{"compound": "amorphous indium gallium zinc oxide (In:Ga:Zn = 2:2:1 in atomic ratio) with interstitial hydrogen", "system": "averaged over sites", "method": "HSE06 + transition-state theory with r2SCAN prefactors", "remark": "a learned potential made the glass; not checked against measurements; leaves out hops that are too fast for the theory, which lowers the mean", "log10 k_hop(250 °C) in s⁻¹, minimum-E_a H⁺ transfer to a neighbouring O, defect charge +1": 7.2, "log10 k_hop(400 °C) in s⁻¹, minimum-E_a H⁺ transfer to a neighbouring O, defect charge +1": 8.5}
{"compound": "fluorine-on-oxygen substitutional defect in amorphous indium-gallium-zinc oxide (In:Ga:Zn molar ratio of 1:1:4)", "system": "averaged over sites", "method": "HSE06 + transition-state theory with r2SCAN prefactors", "remark": "a learned potential made the glass; not checked against measurements; a lower hop is often missed; one hop doesn't show how mobile it is", "log10 of the lowest-barrier F jump rate, s⁻¹, charge state +1, T = 100 °C": -6.4, "log10 of the lowest-barrier F jump rate, s⁻¹, charge state +1, T = 250 °C": -0.7, "log10 of the lowest-barrier F jump rate, s⁻¹, charge state +1, T = 400 °C": 2.4}
{"compound": "amorphous indium gallium zinc oxide (In:Ga:Zn = 1:3:2 in atomic ratio) with interstitial hydrogen", "system": "averaged over sites", "method": "DD-PBE0 + transition-state theory with r2SCAN prefactors", "remark": "a learned potential made the glass; not checked against measurements; in r2SCAN it would probably ionise first at some sites; leaves out hops that are too fast for the theory, which lowers the mean", "log10(rate/s⁻¹) at T = 400 °C, metal-bound H hopping to another metal by the lowest-barrier path, charge -1": 6.7}
{"compound": "H interstitial in an amorphous In-Ti mixed oxide (In:Ti = 5:1 by moles of metal)", "system": "averaged over sites", "method": "DD-PBE0 + transition-state theory with r2SCAN prefactors", "remark": "a learned potential made the glass; not checked against measurements; only 5 of 18 sites gave a value", "log10 hopping rate [s⁻¹], metal-bound H to OH, lowest-E_a hop, charge state -1, 100 °C": 3.1, "log10 hopping rate [s⁻¹], metal-bound H to OH, lowest-E_a hop, charge state -1, 250 °C": 6.0, "log10 hopping rate [s⁻¹], metal-bound H to OH, lowest-E_a hop, charge state -1, 400 °C": 7.7}
{"compound": "H interstitial in an amorphous In-Si mixed oxide (In:Si = 5:1 by moles of metal)", "system": "averaged over sites", "method": "HSE06 + transition-state theory with r2SCAN prefactors", "remark": "a learned potential made the glass; not checked against measurements; only 6 of 18 sites gave a value; in r2SCAN it would probably ionise first at some sites; a larger cell would probably lower r2SCAN's barrier at some sites", "log10 hopping rate [s⁻¹], metal-bound H to OH, lowest-E_a hop, charge state -1, 100 °C": 1.7, "log10 hopping rate [s⁻¹], metal-bound H to OH, lowest-E_a hop, charge state -1, 250 °C": 5.0, "log10 hopping rate [s⁻¹], metal-bound H to OH, lowest-E_a hop, charge state -1, 400 °C": 6.9}
{"compound": "F interstitial in an amorphous In-Ga mixed oxide (In:Ga = 1:2 by moles of metal)", "system": "averaged over sites", "method": "HSE06 + transition-state theory with r2SCAN prefactors", "remark": "a learned potential made the glass; not checked against measurements; a lower hop is often missed; one hop doesn't show how mobile it is", "log10 of the lowest-barrier F jump rate, s⁻¹, charge state -1, T = 100 °C": -1.6, "log10 of the lowest-barrier F jump rate, s⁻¹, charge state -1, T = 250 °C": 2.6, "log10 of the lowest-barrier F jump rate, s⁻¹, charge state -1, T = 400 °C": 4.9}
{"compound": "H_O in a-InGaO (In:Ga = 1:5)", "system": "averaged over sites", "method": "DD-PBE0 + transition-state theory with r2SCAN prefactors", "remark": "a learned potential made the glass; not checked against measurements", "log10 hopping rate [s⁻¹], metal-bound H to OH, lowest-E_a hop, charge state +1, 250 °C": 0.7}
{"compound": "O-site vacancy in amorphous quaternary In–Hf–Zn–O, In:Hf:Zn = 3:1:2", "system": "averaged over sites", "method": "HISS + transition-state theory with r2SCAN prefactors", "remark": "a learned potential made the glass; not checked against measurements", "log10(rate/s⁻¹) at T = 100 °C, vacancy migration by the lowest-barrier single hop, charge +2": 5.3}
{"compound": "(N2)_i in amorphous In–Ga–Zn–O (In:Ga:Zn = 5:1:6)", "system": "average over sites adjacent to voids", "method": "DD-PBE0 + transition-state theory with r2SCAN prefactors", "remark": "a learned potential made the glass; not checked against measurements; a lower hop is often missed; one hop doesn't show how mobile it is", "decimal logarithm of the lowest-barrier N2 hopping rate per second at 100 °C, charge 0": -10.5, "decimal logarithm of the lowest-barrier N2 hopping rate per second at 250 °C, charge 0": -3.7, "decimal logarithm of the lowest-barrier N2 hopping rate per second at 400 °C, charge 0": 0.0}
{"compound": "H interstitial in an amorphous In-Si mixed oxide (In:Si = 14:1 by moles of metal)", "system": "averaged over sites", "method": "HSE06 + transition-state theory with r2SCAN prefactors", "remark": "a learned potential made the glass; not checked against measurements; in r2SCAN it would probably ionise first at some sites", "log10(rate/s⁻¹) at T = 100 °C, metal-bound H hopping to another metal by the lowest-barrier path, charge -1": 2.2, "log10(rate/s⁻¹) at T = 250 °C, metal-bound H hopping to another metal by the lowest-barrier path, charge -1": 5.3, "log10(rate/s⁻¹) at T = 400 °C, metal-bound H hopping to another metal by the lowest-barrier path, charge -1": 7.1}
{"compound": "H_O (one H in an O vacancy) in amorphous In2O3, modelled in 150-atom cells", "system": "averaged over sites", "method": "HISS + transition-state theory with r2SCAN prefactors", "remark": "a learned potential made the glass; not checked against measurements; in r2SCAN it would probably ionise first at most sites", "log10(rate/s⁻¹) at T = 100 °C, metal-bound H hopping to another metal by the lowest-barrier path, charge +1": -4.7, "log10(rate/s⁻¹) at T = 250 °C, metal-bound H hopping to another metal by the lowest-barrier path, charge +1": 0.4, "log10(rate/s⁻¹) at T = 400 °C, metal-bound H hopping to another metal by the lowest-barrier path, charge +1": 3.2}
{"compound": "H interstitial in an amorphous In-W mixed oxide (In:W = 5:1 by moles of metal)", "system": "averaged over sites", "method": "HSE06 + transition-state theory with r2SCAN prefactors", "remark": "a learned potential made the glass; not checked against measurements; leaves out hops that are too fast for the theory, which lowers the mean", "log10 k_hop(250 °C) in s⁻¹, minimum-E_a H⁺ transfer to a neighbouring O, defect charge +1": 5.5, "log10 k_hop(400 °C) in s⁻¹, minimum-E_a H⁺ transfer to a neighbouring O, defect charge +1": 7.1}
{"compound": "O interstitial in an amorphous In-Ga mixed oxide (In:Ga = 1:1 by moles of metal)", "system": "averaged over sites", "method": "DD-PBE0 + transition-state theory with r2SCAN prefactors", "remark": "a learned potential made the glass; not checked against measurements; it may sooner change its charge at some sites; a lower hop is often missed", "lg of the lowest-barrier migration-hop rate of the surplus oxide ion in s⁻¹, charge -2, at 100 °C": 1.4, "lg of the lowest-barrier migration-hop rate of the surplus oxide ion in s⁻¹, charge -2, at 250 °C": 4.8, "lg of the lowest-barrier migration-hop rate of the surplus oxide ion in s⁻¹, charge -2, at 400 °C": 6.7}
{"compound": "amorphous indium gallium zinc oxide (In:Ga:Zn = 1:2:1 in atomic ratio) with interstitial chlorine", "system": "averaged over sites", "method": "DD-PBE0 + transition-state theory with r2SCAN prefactors", "remark": "a learned potential made the glass; not checked against measurements; a lower hop is often missed; one hop doesn't show how mobile it is", "log10 of the lowest-barrier Cl jump rate, s⁻¹, charge state -1, T = 100 °C": -5.1, "log10 of the lowest-barrier Cl jump rate, s⁻¹, charge state -1, T = 250 °C": 0.0, "log10 of the lowest-barrier Cl jump rate, s⁻¹, charge state -1, T = 400 °C": 2.8}